DFT results

## Sc2SiSe (#166), (10-10) facet, slab thickness = 10.9 Å
HSE12s results
calculated band gap: 0.00 eV